Simulation summary

Compound & Symmetry & System & Theory & Remark & Result \\
\hline
rhombohedral CaFe2BiO6 & R3 & Ru atom occupying a Fe lattice site (site 2 of 2), 1 in 8 & r2SCAN & - & DOS within ~0.4 eV of EF 0.182 states/eV per atom; spin polarization P close to the Fermi level 3.48 %; highest spin magnetic moment among all atomic sites 3.854 Bohr magnetons \\
tetragonal AgCd2TlS4 & I-42m & - & DD-PBE0 & doubtful & computed largest spacing between adjacent energy levels near the Fermi level 1.010 eV \\
trigonal Ag3Al2GaS6 & P31m & - & PET-OMAD-S (machine-learned potential) & - & bulk elastic modulus 83 GPa \\
Co7Ga3 & C2/m & - & HSE06 & - & DOS within ~0.2 eV of EF 0.223 states/eV per atom; spin polarization P close to the Fermi level 0.94 %; highest spin magnetic moment among all atomic sites 2.249 Bohr magnetons \\
Ca6AuSb2 & - & (10-10) film, about 14 Å thick (on the ordered crystal's own axes), with Ba for the outermost Ca & HSE06 & - & computed bandgap energy 0.0 eV \\
orthorhombic In3PAs2(100) surface & Imm2 & 6.4 Å film & r2SCAN & - & ionization energy 5.2 eV \\
trigonal Ni5AuCu2In4 & P3m1 & Co atom occupying a Cu lattice site (next to 3 Au, 5 In and 6 Ni), 1 in 6 & r2SCAN & - & DOS within ~0.4 eV of EF 0.520 states/eV per atom; spin polarization P close to the Fermi level -8.55 %; highest spin magnetic moment among all atomic sites 1.858 Bohr magnetons \\
tetragonal ScZr9In2 & P4/mmm & Cd atom occupying an In lattice site, 1 in 8 & LDA & doubtful: it includes the strain energy of another functional's geometry & substitutional energy 0.6 eV \\
tetragonal LaCrCl5F & I4mm & - & r²SCAN+rVV10 & - & highest spin magnetic moment among all atomic sites 2.551 Bohr magnetons \\
Ir4Co5 & - & film, in (110) orientation,, about 11 Å thick ({100} on the underlying cubic axes), with Ru for the outermost Co & HSE06 & - & DOS within ~0.2 eV of EF 0.600 states/eV per atom; spin polarization P close to the Fermi level 14.80 %; highest spin magnetic moment among all atomic sites 2.128 Bohr magnetons \\
cubic Nb4InTe4Se4(001) surface & F-43m & 16.5 Å film & PBEsol & - & workfunction 4.9 eV \\
monoclinic PbGeI4 & C2/m & ultrathin sheet, 2 layers & HSE06 & - & effective mass of electrons 0.25 m0 \\